Relaxed structures from a DFT study of S at the coincidence interface of Ru(0001) with N-terminated WC-type TaN(0001)

They can include metastable forms and reference structures, such as a clean host or a free molecule. Learned potentials proposed many of the starting structures, and made any amorphous part.

A slab (N52Ru96STa39), relaxed in r2SCAN with the first 42 atoms held:
188
Lattice="10.8172 0 0 -5.4086 9.368 0 0 0 33.39" pbc="T T F"
Ta 4.583 0.255 13.347
Ta -0.413 1.661 13.347
Ta 8.302 3.828 13.335
Ta 3.303 5.285 13.347
Ta 6.23 6.021 13.335
Ta -1.652 6.719 13.335
Ta 7.492 0.954 13.354
Ta 2.491 2.4 13.387
Ta 5.381 3.136 13.359
Ta 0.409 4.535 13.359
Ta 1.243 7.454 13.354
Ta 4.147 8.16 13.354
Ta -3.725 8.898 13.359
N -2.918 5.523 14.436
N 7.064 2.662 14.49
N -0.89 3.343 14.483
N 4.998 4.857 14.483
N -0.022 6.229 14.49
N 5.84 7.677 14.49
N -2.044 8.369 14.483
N 9.161 0.468 14.593
N 1.214 1.15 14.598
N 4.213 1.919 14.598
N 2.047 4.132 14.598
N 2.891 6.958 14.593
N 0.83 9.143 14.593
Ru 2.39 0.808 16.337
Ru 5.179 0.779 16.27
Ru 7.926 0.835 16.33
Ru -0.256 0.883 16.27
Ru 3.921 3.108 16.337
Ru 1.163 3.284 16.337
Ru 2.551 5.538 16.27
Ru 3.827 7.844 16.33
Ru 1.129 7.889 16.33
Ru 6.608 3.131 16.376
Ru -1.511 3.24 16.385
Ru 5.219 5.446 16.385
Ru -2.918 5.523 16.42
Ru -0.2 5.601 16.376
Ru -4.344 7.837 16.376
Ru -1.644 7.882 16.385
N 9.145 0.488 6.511
N 1.24 1.208 6.515
N 4.154 1.928 6.515
N 7.065 2.648 6.507
N -0.841 3.37 6.507
N 2.074 4.09 6.515
N 4.987 4.812 6.507
N -2.919 5.531 6.499
N -0.006 6.25 6.507
N 2.907 6.973 6.511
N 5.818 7.695 6.507
N -2.087 8.412 6.507
N 0.825 9.133 6.511
Ta 4.567 0.24 7.512
Ta 7.479 0.962 7.509
Ta -0.422 1.685 7.512
Ta 2.49 2.402 7.523
Ta 5.399 3.123 7.512
Ta 8.312 3.844 7.501
Ta 0.411 4.561 7.512
Ta 3.324 5.283 7.512
Ta 6.235 6.007 7.501
Ta -1.67 6.725 7.501
Ta 1.243 7.445 7.509
Ta 4.155 8.17 7.509
Ta -3.749 8.891 7.512
N 9.148 0.476 9.092
N 1.248 1.2 9.1
N 4.152 1.922 9.1
N 7.063 2.636 9.089
N -0.834 3.356 9.09
N 2.074 4.076 9.1
N 4.981 4.8 9.09
N -2.918 5.522 9.081
N 0 6.241 9.089
N 2.905 6.964 9.092
N 5.819 7.689 9.089
N -2.083 8.41 9.09
N 0.828 9.126 9.092
Ta 4.573 0.242 10.469
Ta 7.484 0.958 10.468
Ta -0.419 1.676 10.469
Ta 2.491 2.4 10.486
Ta 5.4 3.123 10.469
Ta 8.315 3.838 10.456
Ta 0.411 4.558 10.469
Ta 3.319 5.282 10.469
Ta 6.233 6.005 10.456
Ta -1.667 6.724 10.456
Ta 1.242 7.445 10.468
Ta 4.155 8.164 10.468
Ta -3.746 8.887 10.469
N -2.918 5.523 11.846
N 9.152 0.469 11.89
N 1.253 1.197 11.896
N 4.152 1.93 11.896
N 7.067 2.638 11.869
N -0.836 3.344 11.866
N 2.067 4.074 11.896
N 4.972 4.809 11.866
N -0.003 6.244 11.869
N 2.897 6.965 11.89
N 5.817 7.686 11.869
N -2.072 8.415 11.866
N 0.832 9.134 11.89
Ru 1.136 1.635 18.404
Ru 3.832 1.612 18.404
Ru 6.526 1.605 18.414
Ru 9.248 1.621 18.41
Ru -0.2 3.958 18.44
Ru 2.504 3.955 18.404
Ru 5.185 3.953 18.439
Ru 1.162 6.294 18.412
Ru 3.845 6.307 18.407
Ru -0.214 8.642 18.404
Ru 2.49 8.645 18.393
Ru -2.922 8.659 18.439
Ru 5.191 8.67 18.409
Ru 7.893 3.961 18.451
Ru -1.561 6.298 18.451
Ru 6.548 6.31 18.451
Ru -0.214 0.85 20.546
Ru 5.187 0.834 20.546
Ru 7.896 0.84 20.518
Ru 2.499 5.519 20.544
Ru 1.14 7.858 20.534
Ru 3.844 7.865 20.534
Ru 2.482 0.844 20.563
Ru -1.564 3.185 20.562
Ru 1.145 3.185 20.568
Ru 3.845 3.171 20.567
Ru 6.548 3.175 20.563
Ru -2.918 5.524 20.57
Ru -0.209 5.527 20.558
Ru 5.198 5.519 20.557
Ru -4.276 7.864 20.557
Ru -1.571 7.86 20.556
Ru 1.135 1.619 22.718
Ru 3.844 1.618 22.718
Ru 6.549 1.617 22.706
Ru 9.247 1.615 22.704
Ru -0.214 3.961 22.711
Ru 2.49 3.963 22.716
Ru 5.194 3.96 22.712
Ru 7.897 3.962 22.695
Ru -1.566 6.305 22.705
Ru 1.14 6.308 22.712
Ru 3.838 6.309 22.708
Ru 6.545 6.306 22.704
Ru -2.919 8.647 22.7
Ru -0.212 8.647 22.686
Ru 2.489 8.649 22.695
Ru 5.192 8.647 22.691
Ru -0.221 0.841 24.839
Ru 2.488 0.839 24.839
Ru 5.198 0.84 24.84
Ru 7.897 0.838 24.812
Ru -1.566 3.177 24.84
Ru 1.135 3.18 24.839
Ru 3.842 3.179 24.839
Ru 6.545 3.174 24.844
Ru -2.921 5.531 24.838
Ru -0.216 5.523 24.837
Ru 2.488 5.526 24.833
Ru 5.191 5.523 24.836
Ru -4.268 7.863 24.835
Ru -1.574 7.863 24.834
Ru 1.14 7.868 24.839
Ru 3.835 7.867 24.84
Ru 1.121 1.626 26.891
Ru 3.856 1.625 26.889
Ru 9.344 1.675 26.948
Ru -0.218 3.946 26.887
Ru 5.196 3.944 26.886
Ru 2.489 3.961 26.88
Ru 7.897 4.003 26.872
Ru -1.562 6.303 26.878
Ru 1.15 6.319 26.887
Ru 3.828 6.315 26.887
Ru 6.538 6.302 26.877
Ru 2.488 8.539 26.946
Ru -0.253 8.624 26.875
Ru 5.229 8.624 26.875
Ru -2.92 8.654 26.879
Ru 6.453 1.672 26.951
S 7.903 0.837 28.532

A slab (N52Ru96STa39), relaxed in r2SCAN with the first 42 atoms held:
188
Lattice="10.8172 0 0 -5.4086 9.368 0 0 0 33.39" pbc="T T F"
Ta 4.583 0.255 13.347
Ta -0.413 1.661 13.347
Ta 8.302 3.828 13.335
Ta 3.303 5.285 13.347
Ta 6.23 6.021 13.335
Ta -1.652 6.719 13.335
Ta 7.492 0.954 13.354
Ta 2.491 2.4 13.387
Ta 5.381 3.136 13.359
Ta 0.409 4.535 13.359
Ta 1.243 7.454 13.354
Ta 4.147 8.16 13.354
Ta -3.725 8.898 13.359
N -2.918 5.523 14.436
N 7.064 2.662 14.49
N -0.89 3.343 14.483
N 4.998 4.857 14.483
N -0.022 6.229 14.49
N 5.84 7.677 14.49
N -2.044 8.369 14.483
N 9.161 0.468 14.593
N 1.214 1.15 14.598
N 4.213 1.919 14.598
N 2.047 4.132 14.598
N 2.891 6.958 14.593
N 0.83 9.143 14.593
Ru 2.39 0.808 16.337
Ru 5.179 0.779 16.27
Ru 7.926 0.835 16.33
Ru -0.256 0.883 16.27
Ru 3.921 3.108 16.337
Ru 1.163 3.284 16.337
Ru 2.551 5.538 16.27
Ru 3.827 7.844 16.33
Ru 1.129 7.889 16.33
Ru 6.608 3.131 16.376
Ru -1.511 3.24 16.385
Ru 5.219 5.446 16.385
Ru -2.918 5.523 16.42
Ru -0.2 5.601 16.376
Ru -4.344 7.837 16.376
Ru -1.644 7.882 16.385
N 9.145 0.488 6.51
N 1.24 1.208 6.515
N 4.154 1.928 6.515
N 7.065 2.648 6.507
N -0.841 3.37 6.507
N 2.074 4.09 6.515
N 4.987 4.812 6.507
N -2.919 5.531 6.499
N -0.006 6.25 6.507
N 2.907 6.973 6.51
N 5.818 7.695 6.507
N -2.087 8.411 6.507
N 0.824 9.133 6.51
Ta 4.567 0.24 7.512
Ta 7.479 0.962 7.509
Ta -0.422 1.685 7.511
Ta 2.489 2.402 7.522
Ta 5.399 3.123 7.512
Ta 8.312 3.844 7.501
Ta 0.411 4.562 7.512
Ta 3.324 5.283 7.512
Ta 6.235 6.007 7.501
Ta -1.67 6.725 7.501
Ta 1.243 7.445 7.509
Ta 4.155 8.17 7.509
Ta -3.749 8.891 7.511
N 9.148 0.476 9.092
N 1.248 1.2 9.099
N 4.151 1.922 9.1
N 7.063 2.636 9.089
N -0.834 3.356 9.09
N 2.074 4.076 9.1
N 4.981 4.801 9.09
N -2.918 5.522 9.081
N -0.001 6.241 9.089
N 2.905 6.964 9.092
N 5.819 7.689 9.089
N -2.083 8.41 9.09
N 0.828 9.126 9.092
Ta 4.573 0.242 10.469
Ta 7.484 0.958 10.468
Ta -0.419 1.676 10.469
Ta 2.491 2.4 10.486
Ta 5.4 3.123 10.469
Ta 8.315 3.838 10.456
Ta 0.411 4.558 10.469
Ta 3.319 5.282 10.469
Ta 6.233 6.005 10.456
Ta -1.667 6.724 10.456
Ta 1.242 7.445 10.468
Ta 4.155 8.164 10.467
Ta -3.746 8.887 10.469
N -2.918 5.522 11.846
N 9.152 0.469 11.89
N 1.253 1.197 11.896
N 4.152 1.93 11.896
N 7.067 2.637 11.869
N -0.836 3.344 11.866
N 2.068 4.074 11.896
N 4.972 4.809 11.866
N -0.003 6.244 11.869
N 2.897 6.965 11.89
N 5.817 7.686 11.869
N -2.072 8.415 11.866
N 0.832 9.134 11.89
Ru 1.136 1.635 18.405
Ru 3.831 1.612 18.403
Ru 6.526 1.605 18.41
Ru 9.25 1.622 18.408
Ru -0.201 3.955 18.44
Ru 2.505 3.956 18.401
Ru 5.185 3.953 18.44
Ru 1.163 6.295 18.411
Ru 3.846 6.306 18.407
Ru -0.212 8.642 18.404
Ru 2.491 8.644 18.389
Ru -2.922 8.658 18.439
Ru 5.19 8.67 18.41
Ru 7.892 3.961 18.451
Ru -1.562 6.298 18.452
Ru 6.549 6.31 18.453
Ru 5.187 0.83 20.54
Ru 7.898 0.84 20.527
Ru -0.215 0.852 20.544
Ru 2.5 5.518 20.543
Ru 1.137 7.861 20.528
Ru 3.845 7.866 20.53
Ru 2.48 0.843 20.563
Ru -1.563 3.184 20.561
Ru 1.143 3.183 20.568
Ru 3.843 3.171 20.566
Ru 6.55 3.175 20.559
Ru -2.918 5.522 20.573
Ru -0.211 5.525 20.557
Ru 5.2 5.52 20.558
Ru -4.277 7.865 20.56
Ru -1.57 7.861 20.556
Ru 1.137 1.619 22.728
Ru 3.842 1.621 22.705
Ru 6.548 1.618 22.699
Ru 9.247 1.615 22.718
Ru -0.214 3.962 22.721
Ru 2.488 3.963 22.712
Ru 5.193 3.958 22.704
Ru 7.898 3.96 22.71
Ru -1.566 6.303 22.704
Ru 1.141 6.304 22.7
Ru 3.836 6.308 22.702
Ru 6.547 6.307 22.709
Ru -2.921 8.648 22.699
Ru -0.211 8.648 22.701
Ru 2.491 8.646 22.686
Ru 5.19 8.648 22.706
Ru -0.218 0.832 24.841
Ru 2.504 0.829 24.821
Ru 5.192 0.845 24.835
Ru 7.881 0.828 24.814
Ru -1.572 3.183 24.842
Ru 1.143 3.185 24.846
Ru 3.837 3.176 24.842
Ru 6.546 3.175 24.84
Ru -2.916 5.523 24.843
Ru -0.216 5.541 24.82
Ru 2.483 5.524 24.836
Ru 5.19 5.522 24.829
Ru -4.271 7.87 24.841
Ru -1.574 7.863 24.839
Ru 1.143 7.862 24.835
Ru 3.836 7.869 24.837
Ru 1.117 1.634 26.929
Ru 3.853 1.621 26.881
Ru 6.533 1.618 26.878
Ru 9.27 1.632 26.925
Ru -0.212 3.936 26.924
Ru 2.526 3.983 26.887
Ru 5.193 3.96 26.879
Ru 7.861 3.98 26.882
Ru -1.575 6.318 26.878
Ru 1.145 6.318 26.879
Ru 3.84 6.304 26.881
Ru 6.542 6.304 26.878
Ru -2.915 8.635 26.879
Ru -0.215 8.646 26.874
Ru 2.483 8.632 26.877
Ru 5.19 8.602 26.885
S -0.224 2.4 28.674

A slab (N52Ru96STa39), relaxed in r2SCAN with the first 42 atoms held:
188
Lattice="10.8172 0 0 -5.4086 9.368 0 0 0 33.39" pbc="T T F"
Ta 4.583 0.255 13.347
Ta -0.413 1.661 13.347
Ta 8.302 3.828 13.335
Ta 3.303 5.285 13.347
Ta 6.23 6.021 13.335
Ta -1.652 6.719 13.335
Ta 7.492 0.954 13.354
Ta 2.491 2.4 13.387
Ta 5.381 3.136 13.359
Ta 0.409 4.535 13.359
Ta 1.243 7.454 13.354
Ta 4.147 8.16 13.354
Ta -3.725 8.898 13.359
N -2.918 5.523 14.436
N 7.064 2.662 14.49
N -0.89 3.343 14.483
N 4.998 4.857 14.483
N -0.022 6.229 14.49
N 5.84 7.677 14.49
N -2.044 8.369 14.483
N 9.161 0.468 14.593
N 1.214 1.15 14.598
N 4.213 1.919 14.598
N 2.047 4.132 14.598
N 2.891 6.958 14.593
N 0.83 9.143 14.593
Ru 2.39 0.808 16.337
Ru 5.179 0.779 16.27
Ru 7.926 0.835 16.33
Ru -0.256 0.883 16.27
Ru 3.921 3.108 16.337
Ru 1.163 3.284 16.337
Ru 2.551 5.538 16.27
Ru 3.827 7.844 16.33
Ru 1.129 7.889 16.33
Ru 6.608 3.131 16.376
Ru -1.511 3.24 16.385
Ru 5.219 5.446 16.385
Ru -2.918 5.523 16.42
Ru -0.2 5.601 16.376
Ru -4.344 7.837 16.376
Ru -1.644 7.882 16.385
S -0.864 6.497 5.005
N -0.035 6.259 6.388
N 9.153 0.499 6.525
N 1.245 1.217 6.52
N 4.138 1.954 6.51
N 7.043 2.608 6.505
N -0.869 3.391 6.497
N 2.059 4.137 6.509
N 5.001 4.783 6.497
N -2.984 5.45 6.494
N 2.868 6.946 6.504
N 5.796 7.702 6.494
N -2.115 8.504 6.501
N 0.767 9.111 6.498
Ta 4.564 0.253 7.491
Ta 7.476 0.916 7.512
Ta -0.411 1.714 7.522
Ta 2.458 2.416 7.517
Ta 5.394 3.12 7.499
Ta 8.301 3.828 7.478
Ta 3.349 5.287 7.49
Ta 6.22 6.045 7.514
Ta -1.727 6.738 7.506
Ta 4.121 8.171 7.517
Ta -3.777 8.873 7.523
Ta 0.432 4.513 7.566
Ta 1.288 7.473 7.567
N -0.001 6.24 9.015
N 9.144 0.476 9.105
N 1.246 1.196 9.105
N 4.152 1.919 9.095
N 7.064 2.642 9.084
N -0.815 3.343 9.098
N 2.06 4.061 9.105
N 4.974 4.809 9.086
N -2.911 5.549 9.075
N 2.905 6.986 9.103
N 5.824 7.687 9.095
N -2.087 8.383 9.083
N 0.851 9.128 9.102
Ta 8.317 3.842 10.449
Ta 4.575 0.238 10.463
Ta 7.486 0.964 10.471
Ta -0.419 1.673 10.474
Ta 2.491 2.396 10.486
Ta 5.399 3.124 10.465
Ta 0.409 4.556 10.47
Ta 3.314 5.283 10.465
Ta 6.233 6.005 10.458
Ta -1.663 6.723 10.451
Ta 1.241 7.447 10.469
Ta 4.155 8.167 10.473
Ta -3.744 8.885 10.471
N -2.916 5.523 11.844
N 9.15 0.47 11.893
N 1.254 1.197 11.898
N 4.154 1.929 11.893
N 7.066 2.642 11.868
N -0.838 3.345 11.866
N 2.067 4.074 11.895
N 4.969 4.808 11.864
N -0.003 6.244 11.869
N 2.896 6.964 11.89
N 5.82 7.685 11.87
N -2.069 8.413 11.864
N 0.831 9.134 11.89
Ru 1.137 1.635 18.403
Ru 3.83 1.611 18.403
Ru 6.527 1.604 18.411
Ru 9.247 1.621 18.406
Ru -0.201 3.958 18.439
Ru 2.504 3.955 18.403
Ru 5.185 3.953 18.439
Ru 1.162 6.295 18.411
Ru 3.846 6.306 18.406
Ru -0.213 8.642 18.406
Ru 2.49 8.645 18.39
Ru -2.921 8.659 18.439
Ru 5.191 8.67 18.411
Ru 7.893 3.96 18.452
Ru -1.562 6.298 18.452
Ru 6.549 6.31 18.452
Ru -0.215 0.848 20.541
Ru 5.187 0.831 20.542
Ru 7.897 0.839 20.529
Ru 2.5 5.518 20.542
Ru 1.138 7.861 20.53
Ru 3.846 7.865 20.53
Ru 2.482 0.841 20.565
Ru -1.566 3.186 20.558
Ru 1.146 3.185 20.566
Ru 3.844 3.171 20.566
Ru 6.55 3.174 20.559
Ru -2.918 5.522 20.572
Ru -0.21 5.527 20.559
Ru 5.2 5.519 20.559
Ru -4.276 7.864 20.559
Ru -1.57 7.86 20.558
Ru 1.136 1.618 22.712
Ru 3.843 1.619 22.712
Ru 6.547 1.616 22.706
Ru 9.249 1.615 22.703
Ru -0.214 3.96 22.706
Ru 2.49 3.963 22.712
Ru 5.193 3.96 22.706
Ru 7.898 3.959 22.711
Ru -1.564 6.304 22.711
Ru 1.14 6.306 22.706
Ru 3.839 6.306 22.702
Ru 6.544 6.305 22.71
Ru -2.919 8.647 22.706
Ru -0.211 8.647 22.703
Ru 2.49 8.645 22.693
Ru 5.191 8.646 22.706
Ru -0.217 0.838 24.835
Ru 2.488 0.838 24.841
Ru 5.193 0.838 24.835
Ru 7.898 0.836 24.835
Ru -1.567 3.179 24.838
Ru 1.137 3.18 24.841
Ru 3.84 3.179 24.841
Ru 6.544 3.179 24.839
Ru -2.921 5.522 24.841
Ru -0.214 5.522 24.839
Ru 2.488 5.523 24.835
Ru 5.191 5.521 24.838
Ru -4.274 7.865 24.839
Ru -1.568 7.866 24.838
Ru 1.137 7.865 24.835
Ru 3.839 7.864 24.835
Ru 1.138 1.62 26.888
Ru 3.84 1.62 26.888
Ru 6.548 1.617 26.884
Ru 9.25 1.618 26.884
Ru -0.213 3.962 26.884
Ru 2.489 3.96 26.887
Ru 5.193 3.959 26.884
Ru 7.898 3.959 26.882
Ru -1.566 6.305 26.882
Ru 1.138 6.306 26.884
Ru 3.841 6.304 26.884
Ru 6.544 6.303 26.882
Ru -2.921 8.647 26.884
Ru -0.214 8.646 26.884
Ru 2.489 8.645 26.882
Ru 5.191 8.644 26.884

A slab (N52Ru95STa39), relaxed in r2SCAN with the first 42 atoms held:
187
Lattice="10.8172 0 0 -5.4086 9.368 0 0 0 33.39" pbc="T T F"
Ta 4.583 0.255 13.347
Ta -0.413 1.661 13.347
Ta 8.302 3.828 13.335
Ta 3.303 5.285 13.347
Ta 6.23 6.021 13.335
Ta -1.652 6.719 13.335
Ta 7.492 0.954 13.354
Ta 2.491 2.4 13.387
Ta 5.381 3.136 13.359
Ta 0.409 4.535 13.359
Ta 1.243 7.454 13.354
Ta 4.147 8.16 13.354
Ta -3.725 8.898 13.359
N -2.918 5.523 14.436
N 7.064 2.662 14.49
N -0.89 3.343 14.483
N 4.998 4.857 14.483
N -0.022 6.229 14.49
N 5.84 7.677 14.49
N -2.044 8.369 14.483
N 9.161 0.468 14.593
N 1.214 1.15 14.598
N 4.213 1.919 14.598
N 2.047 4.132 14.598
N 2.891 6.958 14.593
N 0.83 9.143 14.593
Ru 2.39 0.808 16.337
Ru 5.179 0.779 16.27
Ru 7.926 0.835 16.33
Ru -0.256 0.883 16.27
Ru 3.921 3.108 16.337
Ru 1.163 3.284 16.337
Ru 2.551 5.538 16.27
Ru 3.827 7.844 16.33
Ru 1.129 7.889 16.33
Ru 6.608 3.131 16.376
Ru -1.511 3.24 16.385
Ru 5.219 5.446 16.385
Ru -2.918 5.523 16.42
Ru -0.2 5.601 16.376
Ru -4.344 7.837 16.376
Ru -1.644 7.882 16.385
N 9.145 0.488 6.511
N 1.241 1.208 6.515
N 4.154 1.928 6.515
N 7.065 2.648 6.507
N -0.841 3.37 6.507
N 2.074 4.09 6.515
N 4.987 4.812 6.507
N -2.919 5.531 6.499
N -0.006 6.25 6.507
N 2.907 6.973 6.511
N 5.819 7.695 6.507
N -2.086 8.412 6.507
N 0.825 9.133 6.511
Ta 4.567 0.24 7.512
Ta 7.479 0.961 7.509
Ta -0.422 1.685 7.512
Ta 2.49 2.402 7.523
Ta 5.399 3.123 7.512
Ta 8.312 3.844 7.501
Ta 0.411 4.561 7.512
Ta 3.324 5.283 7.512
Ta 6.235 6.007 7.501
Ta -1.67 6.725 7.501
Ta 1.243 7.444 7.509
Ta 4.155 8.17 7.509
Ta -3.749 8.891 7.512
N 9.148 0.476 9.092
N 1.248 1.2 9.099
N 4.152 1.922 9.1
N 7.064 2.636 9.089
N -0.833 3.355 9.09
N 2.074 4.076 9.1
N 4.981 4.8 9.09
N -2.917 5.522 9.081
N 0 6.241 9.089
N 2.905 6.964 9.092
N 5.819 7.689 9.089
N -2.083 8.41 9.09
N 0.829 9.126 9.092
Ta 4.573 0.242 10.469
Ta 7.484 0.958 10.468
Ta -0.419 1.676 10.469
Ta 2.491 2.4 10.486
Ta 5.4 3.123 10.469
Ta 8.315 3.838 10.456
Ta 0.411 4.558 10.469
Ta 3.319 5.282 10.469
Ta 6.233 6.005 10.456
Ta -1.667 6.724 10.456
Ta 1.243 7.445 10.468
Ta 4.155 8.164 10.467
Ta -3.746 8.887 10.469
N -2.918 5.522 11.846
N 9.152 0.469 11.89
N 1.253 1.197 11.896
N 4.152 1.93 11.896
N 7.067 2.638 11.869
N -0.836 3.344 11.866
N 2.068 4.074 11.896
N 4.972 4.809 11.866
N -0.003 6.245 11.869
N 2.897 6.965 11.89
N 5.817 7.686 11.869
N -2.072 8.415 11.866
N 0.832 9.134 11.89
Ru 1.133 1.634 18.401
Ru 3.827 1.609 18.402
Ru 6.525 1.602 18.41
Ru 9.245 1.618 18.405
Ru -0.203 3.959 18.44
Ru 2.5 3.954 18.403
Ru 5.181 3.953 18.439
Ru 1.157 6.293 18.413
Ru 3.845 6.304 18.407
Ru -0.216 8.641 18.406
Ru 2.488 8.647 18.391
Ru -2.925 8.658 18.438
Ru 5.188 8.669 18.411
Ru 7.89 3.961 18.461
Ru -1.562 6.298 18.453
Ru 6.545 6.308 18.45
Ru -0.224 0.845 20.541
Ru 5.181 0.827 20.538
Ru 7.893 0.838 20.538
Ru 2.495 5.519 20.542
Ru 1.134 7.858 20.531
Ru 3.839 7.864 20.531
Ru 2.474 0.838 20.567
Ru -1.573 3.181 20.556
Ru 1.139 3.185 20.564
Ru 3.835 3.17 20.561
Ru 6.544 3.173 20.554
Ru -2.924 5.522 20.571
Ru -0.216 5.526 20.57
Ru 5.195 5.518 20.566
Ru -4.284 7.86 20.559
Ru -1.575 7.859 20.557
Ru 1.126 1.618 22.711
Ru 3.834 1.616 22.707
Ru 6.539 1.612 22.697
Ru 9.242 1.617 22.706
Ru -0.225 3.957 22.703
Ru 2.479 3.961 22.704
Ru 5.183 3.961 22.696
Ru 7.887 3.957 22.725
Ru -1.575 6.303 22.708
Ru 1.128 6.301 22.707
Ru 3.836 6.299 22.704
Ru 6.539 6.301 22.711
Ru -2.929 8.642 22.705
Ru -0.221 8.644 22.695
Ru 2.48 8.649 22.695
Ru 5.186 8.645 22.702
Ru -0.229 0.839 24.833
Ru 2.473 0.832 24.828
Ru 5.182 0.836 24.826
Ru 7.887 0.838 24.84
Ru -1.593 3.176 24.841
Ru 1.13 3.187 24.842
Ru 3.825 3.173 24.832
Ru 6.523 3.168 24.8
Ru -2.93 5.507 24.849
Ru -0.22 5.521 24.837
Ru 2.485 5.528 24.829
Ru 5.186 5.514 24.845
Ru -4.281 7.855 24.84
Ru -1.566 7.865 24.838
Ru 1.136 7.863 24.83
Ru 3.83 7.861 24.827
Ru 9.287 1.535 26.905
Ru 1.129 1.635 26.879
Ru 3.818 1.607 26.878
Ru 6.483 1.578 26.878
Ru 5.116 3.925 26.877
Ru -0.141 3.951 26.914
Ru 2.519 3.974 26.876
S 8.276 4.247 26.932
Ru 1.132 6.306 26.889
Ru 3.837 6.309 26.888
Ru -1.521 6.397 26.915
Ru 6.494 6.374 26.907
Ru -2.915 8.636 26.876
Ru 2.485 8.637 26.886
Ru 5.181 8.645 26.869
Ru -0.185 8.685 26.874
